Simulation summary

Within r²SCAN, hexagonal SnRuY [No. 189] is found to have a DOS(EF) of 0.64 per eV per atom.

Within r2SCAN+rVV10, orthorhombic MnLaSb3 [No. 57] is found to have a DOS(EF) of 0.33 per eV per atom.

Within r²SCAN, orthorhombic Ni4BaAs2 [No. 65] is found to have a DOS(EF) of 0.76 per eV per atom.

Within r²SCAN, rhombohedral Al3Mo2V2 [No. 166] is found to have a DOS(EF) of 0.85 per eV per atom.

Within r²SCAN, cubic IrV6As [No. 200] is found to have a DOS(EF) of 1.04 per eV per atom.

tetragonal Sn4Au3PtCa2 [No. 115] was studied in r²SCAN, where its DOS(EF) equals 0.42 per eV per atom.

Within r2SCAN+rVV10, monoclinic BiHgSb [No. 12] is found to have a DOS(EF) of 0.22 per eV per atom.

La3PtNTe [P21/m] was studied in r2SCAN+rVV10, where its DOS(EF) equals 0.28 per eV per atom.

tetragonal PdRuCa2N [No. 123] was studied in r²SCAN, where its DOS(EF) equals 0.41 per eV per atom.

orthorhombic Ga2InIr2NiZr3 [No. 38] was studied in r²SCAN, where its DOS(EF) equals 0.43 per eV per atom.

Within r²SCAN, orthorhombic InMnLa2S5 [No. 36] is found to have a DOS(EF) of 0.29 per eV per atom.

Zr8NbBi2 [C2/m] was studied in r²SCAN, where its DOS(EF) equals 0.83 per eV per atom.